At the r2SCAN+rVV10 level, NaTlB₂Br₈ (R-3, no. 148) shows an electron effective mass of 1.50 m_0.
According to DFT (r2SCAN), K2LiAlH6 (R-3m) has an electron effective mass of 0.46 m_0.
According to r2SCAN+U, MgMnTi₂O₆ (R3, no. 146) has an electron effective mass of 7.50 m_0.
According to DFT (r2SCAN), LaAg₅F₈ (I-4m2, no. 119) has an electron effective mass of 0.56 m_0.
At the DFT (r2SCAN) level, Li₂TlPuO₆ (R3, no. 146) shows an electron effective mass of 1.20 m_0.
At the DFT (r2SCAN) level, Na₂Pd₃S₄ (Fddd, no. 70) shows an electron effective mass of 0.94 m_0.
According to DFT (r2SCAN), Sr2HfZrO6 (Fm-3m) has an electron effective mass of 0.54 m_0.
At the r2SCAN+rVV10 level, C₉H₁₅ClN₂O₃ (P2₁, no. 4) shows an electron effective mass of 3.70 m_0.
At the DFT (r2SCAN) level, BaPbF₆ (R-3, no. 148) shows an electron effective mass of 0.85 m_0.
At the r2SCAN+U level, MgMnFeO₄ (P4₁22, no. 91) shows an electron effective mass of 0.96 m_0.
According to DFT (r2SCAN), Ag₂MgGeS₄ (Pmn2₁, no. 31) has an electron effective mass of 0.26 m_0.
According to r2SCAN+U+rVV10, Co₄(C₂O₄)(PO₄)₂·2H₂O (P2₁/c, no. 14) has an electron effective mass of 13.00 m_0.
At the r2SCAN+U level, Tl₂BiFeO₆ (C2/c, no. 15) shows an electron effective mass of 2.30 m_0.
At the DFT (r2SCAN) level, Na3LiHf2Se6 (C2/m) shows an electron effective mass of 0.69 m_0.
At the DFT (r2SCAN) level, Na₂(BrO₃)(ClO₃) (P2₁, no. 4) shows an electron effective mass of 8.00 m_0.
At the r2SCAN+rVV10 level, DyUSe₄ (C2/m, no. 12) shows an electron effective mass of 7.40 m_0.